{"formula": "amorphous oxide of In and Zn in the atomic ratio 1:1", "case": "O vacancy with one H 2.7 Å away (charge 0; as H on metal; the missing O was bonded to 2 In and 1 Zn; the metals nearest to the vacant site are In at 1.7 Å, Zn at 2.1 Å, In at 2.2 Å, In at 3.1 Å and Zn at 3.7 Å)", "xc": "HSE06 on r²SCAN geometries", "remark": "not checked against measurements; a learned potential made the glass; this form is never the stable one in HSE06", "standard deviation of the complete electron paramagnetic resonance line shape from hyperfine coupling to indium, gallium and hydrogen nuclei [mT]": 239.3, "rms width of the whole ESR spectrum from In, Ga and H hyperfine coupling with the dominant nucleus omitted [mT]": 7.4, "spin-density participation ratio normalised to a cell of about 160 atoms": 0.036}
{"formula": "amorphous multicomponent oxide with In, Ga and Zn cations in a mole ratio of 2:1:3", "case": "O vacancy with one H 3.5 Å away (charge 0; as H on metal; the missing O was bonded to 1 Ga and 3 Zn; the metals nearest to the vacant site are Zn at 1.6 Å, Zn at 2.0 Å, Zn at 2.0 Å, Zn at 2.2 Å and Zn at 3.2 Å)", "xc": "HSE06 on r²SCAN geometries", "remark": "not checked against measurements; a learned potential made the glass; this form is never the stable one in HSE06", "standard deviation of the complete electron paramagnetic resonance line shape from hyperfine coupling to indium, gallium and hydrogen nuclei [mT]": 19.1, "rms width of the whole ESR spectrum from In, Ga and H hyperfine coupling with the dominant nucleus omitted [mT]": 16.3, "spin-density participation ratio normalised to a cell of about 160 atoms": 0.067}
{"formula": "underdense amorphous InGaZnO4 of density 4.75 g/cm³", "case": "O vacancy with one H 3.6 Å away (charge 0; as H on metal; the missing O was bonded to 1 In, 2 Ga and 1 Zn; the metals nearest to the vacant site are Ga at 1.8 Å, Zn at 2.7 Å, Ga at 3.0 Å, Ga at 3.4 Å and Ga at 3.7 Å)", "xc": "HSE06 on r²SCAN geometries", "remark": "not checked against measurements; a learned potential made the glass; this form is never the stable one in HSE06", "standard deviation of the complete electron paramagnetic resonance line shape from hyperfine coupling to indium, gallium and hydrogen nuclei [mT]": 176.3, "rms width of the whole ESR spectrum from In, Ga and H hyperfine coupling with the dominant nucleus omitted [mT]": 2.9, "spin-density participation ratio normalised to a cell of about 170 atoms": 0.015}
{"formula": "amorphous oxide of In and Ga in the atomic ratio 1:2", "case": "O vacancy holding one H (charge 0; as H on metal; the missing O was bonded to 1 In and 2 Ga; nearest metals Ga at 1.7 Å, In at 2.1 Å, Ga at 2.4 Å, In at 3.0 Å and Ga at 3.6 Å)", "xc": "HSE06 on r²SCAN geometries", "remark": "not checked against measurements; a learned potential made the glass; it may ionize in a larger cell; this form is never the stable one in HSE06", "standard deviation of the complete electron paramagnetic resonance line shape from hyperfine coupling to indium, gallium and hydrogen nuclei [mT]": 636.8, "rms width of the whole ESR spectrum from In, Ga and H hyperfine coupling with the dominant nucleus omitted [mT]": 72.3, "spin-density participation ratio normalised to a cell of about 180 atoms": 0.027}
{"formula": "amorphous oxide of Ga and Zn in the atomic ratio 5:1", "case": "O vacancy (charge +1; the missing O was bonded to 3 Ga; nearest metals Ga at 1.5 Å, Ga at 1.7 Å, Ga at 3.0 Å, Ga at 3.2 Å and Ga at 3.6 Å)", "xc": "r2SCAN meta-GGA", "remark": "not checked against measurements; a learned potential made the glass; this form is never the stable one in HSE06", "standard deviation of the complete electron paramagnetic resonance line shape from hyperfine coupling to indium, gallium and hydrogen nuclei [mT]": 52.3, "rms width of the whole ESR spectrum from In, Ga and H hyperfine coupling with the dominant nucleus omitted [mT]": 30.9, "spin-density participation ratio normalised to a cell of about 170 atoms": 0.046}
{"formula": "amorphous multicomponent oxide with In, Ga and Zn cations in a mole ratio of 1:3:2", "case": "O vacancy holding one H (charge 0; as H on metal; the missing O was bonded to 1 In and 2 Ga; nearest metals Ga at 1.8 Å, Ga at 2.0 Å, In at 2.4 Å, Zn at 3.3 Å and In at 3.6 Å)", "xc": "HSE06 on r²SCAN geometries", "remark": "not checked against measurements; a learned potential made the glass; this form is never the stable one in HSE06", "standard deviation of the complete electron paramagnetic resonance line shape from hyperfine coupling to indium, gallium and hydrogen nuclei [mT]": 693.7, "rms width of the whole ESR spectrum from In, Ga and H hyperfine coupling with the dominant nucleus omitted [mT]": 11.7, "spin-density participation ratio normalised to a cell of about 170 atoms": 0.023}
{"formula": "amorphous oxide of In and Ga in the atomic ratio 3:1", "case": "O vacancy with one H 3.9 Å away (charge 0; as H on metal; the missing O was bonded to 1 In and 2 Ga; the metals nearest to the vacant site are Ga at 1.4 Å, In at 2.2 Å, In at 2.5 Å, In at 2.6 Å and In at 3.6 Å)", "xc": "LAK on r²SCAN geometries", "remark": "not checked against measurements; a learned potential made the glass; this form is never the stable one in HSE06", "standard deviation of the complete electron paramagnetic resonance line shape from hyperfine coupling to indium, gallium and hydrogen nuclei [mT]": 64.5, "rms width of the whole ESR spectrum from In, Ga and H hyperfine coupling with the dominant nucleus omitted [mT]": 44.1, "spin-density participation ratio normalised to a cell of about 180 atoms": 0.052}
{"formula": "amorphous multicomponent oxide with In, Ga and Zn cations in a mole ratio of 1:4:1", "case": "O vacancy with one H 4.3 Å away (charge 0; as H on metal; the missing O was bonded to 3 Ga; the metals nearest to the vacant site are Ga at 1.7 Å, Zn at 2.0 Å, In at 2.1 Å, Ga at 3.1 Å and Zn at 3.4 Å)", "xc": "r2SCAN meta-GGA", "remark": "not checked against measurements; a learned potential made the glass; this form is never the stable one in HSE06", "standard deviation of the complete electron paramagnetic resonance line shape from hyperfine coupling to indium, gallium and hydrogen nuclei [mT]": 117.5, "rms width of the whole ESR spectrum from In, Ga and H hyperfine coupling with the dominant nucleus omitted [mT]": 72.2, "spin-density participation ratio normalised to a cell of about 170 atoms": 0.041}